Calculated properties

Calculations on CsRbLiInCl6 (F-43m) with PET-MAD-S 1.6 (machine-learned potential) yield a cell volume per atom of 26.9 Å³ per atom.